clean (10-10) surface of wurtzite ZnO, surface O atom (bonded to 3 Zn, and to Si of the adsorbate; 0.2 Å above the adsorbate-free surface's top heavy atom) beside the adsorbed product of the step SiMe3(NMe2) → SiMe3* + NMe2*, at a coverage of 0.75/nm² / PBEsol ΔSCF on r2SCAN+rVV10 geometries (remark: its lab check passed, but had no case like this; the product may have lower forms) / O 1s core-electron binding energy (CEBE) from the adsorbate-free substrate's vacuum level on a scale anchored to one measured line: 536.58 eV / O 1s binding energy shift relative to the substrate peak: 0.96 eV
pristine surface of amorphous InGaZnO4, surface O atom (bonded to 3 Zn, and to Si of the adsorbate; 1.6 Å below the adsorbate-free surface's top heavy atom) beside intact adsorbed SiCl4, at a coverage of 0.86/nm² / PBEsol ΔSCF on r2SCAN+rVV10 geometries (remark: its lab check passed, but had no case like this; one small patch, and a learned potential made the glass; at best metastable, as a reacted form is lower) / O 1s core-electron binding energy (CEBE) from the adsorbate-free substrate's vacuum level on a scale anchored to one measured line: 537.41 eV / O 1s binding energy shift relative to the substrate peak: 1.32 eV
a-HfO2 functionalized with OH at 6.7 groups/nm², surface O atom (bonded to H and Hf, and to Hf of the adsorbate; level with the adsorbate-free surface's top heavy atom; one of 2 alike) beside intact adsorbed HfCl4, at a coverage of 0.84/nm² / r2SCAN ΔSCF on r2SCAN+rVV10 geometries (remark: its lab check passed, but had no case like this; one small patch, and a learned potential made the glass) / O 1s core-electron binding energy (CEBE) from the adsorbate-free substrate's vacuum level on a scale anchored to one measured line: 536.58 eV / O 1s binding energy shift relative to the substrate peak: 2.24 eV / O 1s CLS in the initial-state approximation, relative to the substrate peak: 1.07 eV / final-state term of ΔE_B(O 1s) relative to the substrate peak: 1.17 eV
CH3-terminated amorphous SiO2 (4.1 Si-CH3 nm⁻²), O atom (bonded to C and Si of the surface) of reacted atomic O (turned into CH3O (with CH3 from the slab, on Si)), at a coverage of 0.69/nm² / HSE06 ΔSCF on r2SCAN+rVV10 geometries (remark: its lab check passed, but had no case like this; one small patch, and a learned potential made the glass; other products may be lower) / O 1s core-electron binding energy (CEBE) from the adsorbate-free substrate's vacuum level on a scale anchored to one measured line: 537.23 eV / O 1s binding energy shift relative to the substrate peak: -0.05 eV
hydroxylated α-Al2O3(0001) (15.3 bridging OH/nm²), surface O atom (bonded to 2 Al, and to Al of the adsorbate; accepting an H bond from O; level with the adsorbate-free surface's top heavy atom) beside the adsorbed product of the step O-AlMe2* + O3 → O-AlMe(OOOMe)* (earlier: AlMe3 monomer binds at O-H and loses Me as CH4), at a coverage of 0.73/nm² / PBEsol ΔSCF on r2SCAN+rVV10 geometries (remark: its lab check passed, but had no case like this; the product may have lower forms) / O 1s core-electron binding energy (CEBE) from the adsorbate-free substrate's vacuum level on a scale anchored to one measured line: 534.04 eV / O 1s binding energy shift relative to the substrate peak: -0.30 eV
clean (111) surface of platinum, O atom (in MoO2; bonded to Mo; one of 2 alike) of the adsorbed product of the step MoO2Cl* → MoO2* + Cl* (earlier: MoO2Cl2 dissociates at its bond to Cl), at a coverage of 0.94/nm² / PBEsol ΔSCF on r2SCAN+rVV10 geometries (remark: its lab check passed, but had no case like this; the program warned about the relaxation's electronic state; the product may have lower forms) / binding energy of the O 1s photoemission line (zero at the Fermi level, calibrated using one measured line): 529.24 eV
Si(100)-(2×1), with one OH and one H on each dimer, and every OH on the same side of the row, surface O atom (bonded to H and Si, and to Al of the adsorbate; donating an H bond to O; level with the adsorbate-free surface's top heavy atom) beside intact adsorbed AlEt3, coverage 0.85 per nm² / PBEsol ΔSCF on r2SCAN+rVV10 geometries (remark: its lab check passed, but had no case like this) / O 1s core-electron binding energy (CEBE) from the adsorbate-free substrate's vacuum level on a scale anchored to one measured line: 537.27 eV
hydroxyl-covered MgO(111) bearing 13.1 bridge-bonded OH per nm², surface O atom (bonded to H and 3 Mg, and to Al of the adsorbate; 0.2 Å above the adsorbate-free surface's top heavy atom; one of 3 alike) beside intact adsorbed AlCl3, at a coverage of 1.09/nm² / HSE06 ΔSCF on r2SCAN+rVV10 geometries (remark: its lab check passed, but had no case like this) / O 1s core-electron binding energy (CEBE) from the adsorbate-free substrate's vacuum level on a scale anchored to one measured line: 534.52 eV / O 1s binding energy shift relative to the substrate peak: 2.44 eV
a-Ta2O5 functionalized with OH at 4.7 groups/nm², O atom (in Cl2HHfO; bonded to H and Hf; accepting an H bond from O) of the adsorbed product of the step O-HfCl3* + H2O → O-HfCl2(OH)* + HCl (earlier: HfCl4 binds at O-H and loses Cl as HCl), at a coverage of 0.79/nm² / HSE06 ΔSCF on r2SCAN+rVV10 geometries (remark: its lab check passed, but had no case like this; one small patch, and a learned potential made the glass; the surface is metastable, as it has a lower form; the product may have lower forms) / O 1s core-electron binding energy (CEBE) from the adsorbate-free substrate's vacuum level on a scale anchored to one measured line: 536.15 eV / O 1s binding energy shift relative to the substrate peak: 0.83 eV
Si-terminated bare CoSi2(111) surface (outermost trilayer Si-Co-Si), O atom (bonded to H and C) of intact adsorbed HCOOH, at a coverage of 0.91/nm² / RPBE ΔSCF on r2SCAN+rVV10 geometries (remark: its lab check passed, but had no case like this; at best metastable, as a reacted form is lower) / binding energy of the O 1s photoemission line (zero at the Fermi level, calibrated using one measured line): 533.29 eV
gaseous sulfur dioxide (SO2), O atom (bonded to S; one of 2 alike), in the isolated-molecule limit / HSE06 ΔSCF on r2SCAN+rVV10 geometries / O 1s binding energy (referenced to the vacuum level, calibrated to one measured line): 539.85 eV / XPS chemical shift of O 1s vs. O bonded to 2 H in H2O(g): -0.05 eV
Ru(0001), with a quarter layer of O in hcp hollows (2×2), surface O atom (bonded to 2 Ru, and to Si of the adsorbate; 0.5 Å above the adsorbate-free surface's top heavy atom) beside reacted Si2Cl6 (split into Cl4Si2 (on O and Ru) and 2 × Cl (on Ru)), coverage 0.99 per nm² / RPBE ΔSCF on r2SCAN+rVV10 geometries (remark: its lab check passed, but had no case like this; other products may be lower) / binding energy of the O 1s photoemission line (zero at the Fermi level, calibrated using one measured line): 530.53 eV
Ir(111) with a quarter monolayer of O adsorbed at fcc hollows in a (2×2) pattern, O atom (in CO; bonded to C; one of 2 alike) of reacted W(CO)6 (split into C4O4W (on Ir and O) and 2 × CO (on Ir)), at a coverage of 0.98/nm² / RPBE ΔSCF on r2SCAN+rVV10 geometries (remark: its lab check passed, but had no case like this; other products may be lower) / binding energy of the O 1s photoemission line (zero at the Fermi level, calibrated using one measured line): 531.98 eV
clean (111) surface of aluminum, O atom (bonded to 3 Al of the surface; one of 3 alike) of reacted O3 (split into 3 × O (on Al)), at a coverage of 0.91/nm² / RPBE ΔSCF on r2SCAN+rVV10 geometries (remark: its lab check passed, but had no case like this; other products may be lower) / binding energy of the O 1s photoemission line (zero at the Fermi level, calibrated using one measured line): 531.04 eV
clean (110) surface of molybdenum, O atom (bonded to C, and to Mo of the surface) of intact adsorbed benzaldehyde, at a coverage of 0.89/nm² / RPBE ΔSCF on r2SCAN+rVV10 geometries (remark: its lab check passed, but had no case like this) / binding energy of the O 1s photoemission line (zero at the Fermi level, calibrated using one measured line): 530.94 eV
gaseous 2,2,6,6-tetramethyl-3,5-heptanedione (enol) (Hthd), O atom (bonded to C; accepting an H bond from O), in the isolated-molecule limit / r2SCAN ΔSCF on r2SCAN+rVV10 geometries / O 1s binding energy (referenced to the vacuum level, calibrated to one measured line): 536.96 eV / XPS chemical shift of O 1s vs. O bonded to 2 H in H2O(g): -2.94 eV / O 1s XPS shift due to initial-state effects, relative to O with 2 bonded H neighbors in H2O vapor: -0.41 eV / screening contribution to the O 1s binding energy shift with respect to O bound to 2 H atoms in gaseous H2O: -2.53 eV
O-enriched TiN(001)/monoclinic HfO2(010)/TiN(001) heterostructure (O excess of 7.5 nm⁻²), O atom (bonded to 2 Ti at 2.05 to 2.14 Å and 2 Hf at 2.17 to 2.18 Å; 2.1 Å into the monoclinic HfO2(010) from the electrode's outer plane) in a stack / LAK ΔSCF on r2SCAN geometries (remark: atoms' shifts narrowly missed their lab check; one small model of the interface; the oxide's binding energies are probably too high) / oxygen 1s photoelectron binding energy E_b below the Fermi level, calibrated to one experimental reference line: 529.71 eV
uncovered (111) face of In2O3 in its bixbyite form, surface O atom (bonded to H and 3 In; 0.1 Å above the adsorbate-free surface's top heavy atom) beside reacted acetylacetone (enol) (split into C5H7O2 (on In) and H (on O)), at a coverage of 0.56/nm² / PBEsol ΔSCF on r2SCAN+rVV10 geometries (remark: other products may be lower) / O 1s core-electron binding energy (CEBE) from the adsorbate-free substrate's vacuum level on a scale anchored to one measured line: 537.00 eV / O 1s binding energy shift relative to the substrate peak: 1.90 eV
bare β-Si3N4(0001), O atom (bonded to O, and to Si of the surface) of intact adsorbed O2, coverage 0.67 per nm² / r2SCAN ΔSCF on r2SCAN+rVV10 geometries (remark: its lab check passed, but had no case like this; the surface is metastable, as it has a lower form; at best metastable, as a reacted form is lower; less sure, as electrons probably drifted into a level that the hole pulls down) / O 1s core-electron binding energy (CEBE) from the adsorbate-free substrate's vacuum level on a scale anchored to one measured line: 537.08 eV
clean (111) surface of copper, O atom (bonded to Mo, and to 2 Cu of the surface) of intact adsorbed MoO2Cl2, at a coverage of 1.14/nm² / PBEsol ΔSCF on r2SCAN+rVV10 geometries (remark: its lab check passed, but had no case like this; partly dissociated, with a bond stretched by over 18%; at best metastable, as a reacted form is lower) / binding energy of the O 1s photoemission line (zero at the Fermi level, calibrated using one measured line): 530.41 eV
bare TiN(100), O atom (bonded to H and C; donating an H bond to N) of intact adsorbed HCOOH, coverage 0.86 per nm² / PBEsol ΔSCF on r2SCAN+rVV10 geometries (remark: its lab check passed, but had no case like this; at best metastable, as a reacted form is lower) / binding energy of the O 1s photoemission line (zero at the Fermi level, calibrated using one measured line): 533.32 eV
OH-terminated m-ZrO2(001) (7.5 bridging OH nm⁻²), surface O atom (bonded to 2 Zr, and to Hf of the adsorbate; 0.7 Å below the adsorbate-free surface's top heavy atom) beside the adsorbed product of the step O-H* + HfCl4 → O-HfCl3* + HCl, at a coverage of 0.93/nm² / HSE06 ΔSCF on r2SCAN+rVV10 geometries (remark: its lab check passed, but had no case like this; the product may have lower forms) / O 1s core-electron binding energy (CEBE) from the adsorbate-free substrate's vacuum level on a scale anchored to one measured line: 534.83 eV / O 1s binding energy shift relative to the substrate peak: -0.22 eV
clean (110) surface of tungsten, O atom (bonded to H and C, and to W of the surface) of intact adsorbed MeOH, at a coverage of 0.88/nm² / PBEsol ΔSCF on r2SCAN+rVV10 geometries (remark: its lab check passed, but had no case like this) / binding energy of the O 1s photoemission line (zero at the Fermi level, calibrated using one measured line): 533.60 eV
hydroxylated β-Ga2O3(010) at a terminal OH coverage of 5.8 nm⁻² and a bridging OH coverage of 5.8 nm⁻², surface O atom (bonded to H and Ga, and to Hf of the adsorbate; 0.3 Å below the adsorbate-free surface's top heavy atom) beside the adsorbed product of the step O-H* + Hf(NMe2)4 → O-Hf(NMe2)3* + HNMe2, at a coverage of 0.73/nm² / r2SCAN ΔSCF on r2SCAN+rVV10 geometries (remark: its lab check passed, but had no case like this; the product may have lower forms) / O 1s core-electron binding energy (CEBE) from the adsorbate-free substrate's vacuum level on a scale anchored to one measured line: 537.15 eV / O 1s binding energy shift relative to the substrate peak: 1.41 eV / O 1s CLS in the initial-state approximation, relative to the substrate peak: 0.54 eV / final-state term of ΔE_B(O 1s) relative to the substrate peak: 0.87 eV